Simulation summary

According to r²SCAN+rVV10, Sr2AlSbTe5 (Cmc21) has a VB1–VB2 splitting of 0.32 eV.
At the r2SCAN meta-GGA level, Ca2CeF8 (No. 12) shows a VB1–VB2 splitting of 0.00 eV.
According to r2SCAN meta-GGA, Fr3RbTe2O8 (No. 164) has a VB1–VB2 splitting of 0.00 eV.
At the r²SCAN+rVV10 level, CsZrPS5 (No. 2) shows a VB1–VB2 splitting of 0.04 eV.
At the r²SCAN+rVV10 level, C6H6N2O4 (Pc) shows a VB1–VB2 splitting of 0.00 eV.
According to r2SCAN meta-GGA, SrZrO3 (No. 127) has a VB1–VB2 splitting of 0.00 eV.
At the r2SCAN meta-GGA level, LiB6C (No. 38) shows a VB1–VB2 splitting of 0.10 eV.
At the r2SCAN meta-GGA level, AgInSiS4 (No. 82) shows a VB1–VB2 splitting of 0.29 eV.
At the r²SCAN+rVV10 level, Na2LiInSb2 (No. 72) shows a VB1–VB2 splitting of 0.02 eV.
According to r²SCAN+rVV10, Cs2KCa2Br7 (No. 139) has a VB1–VB2 splitting of 0.00 eV.
At the r²SCAN+rVV10 level, C21H25NO6 (No. 1) shows a VB1–VB2 splitting of 0.02 eV.
According to r²SCAN+rVV10, C3H7NO4 (Pna21) has a VB1–VB2 splitting of 0.00 eV.
According to r2SCAN meta-GGA, LiGaSi (F-43m) has a VB1–VB2 splitting of 0.00 eV.
At the r2SCAN meta-GGA level, Ba3Bi2TeO9 (No. 165) shows a VB1–VB2 splitting of 0.10 eV.
According to r²SCAN+rVV10, C4H11Br2N (No. 62) has a VB1–VB2 splitting of 0.00 eV.
According to r2SCAN meta-GGA, Na6GaP3 (No. 2) has a VB1–VB2 splitting of 0.00 eV.
According to r2SCAN meta-GGA, CaAu2F8 (No. 97) has a VB1–VB2 splitting of 0.05 eV.
At the r²SCAN+rVV10 level, Cs5AuPoO2 (P4/mmm) shows a VB1–VB2 splitting of 0.00 eV.
According to r²SCAN+rVV10, AuI3 (P-1) has a VB1–VB2 splitting of 0.23 eV.
According to r2SCAN meta-GGA, Sm3Cu3Sb4 (No. 220) has a VB1–VB2 splitting of 0.00 eV.
According to r²SCAN+rVV10, Cs2NaCaCl5 (No. 36) has a VB1–VB2 splitting of 0.00 eV.
At the r2SCAN meta-GGA level, K2HgO2 (No. 139) shows a VB1–VB2 splitting of 0.00 eV.
At the r²SCAN+rVV10 level, C9H6O2 (P-1) shows a VB1–VB2 splitting of 0.07 eV.
According to r²SCAN+rVV10, Pb6MoO6(BO3)2 (No. 63) has a VB1–VB2 splitting of 0.40 eV.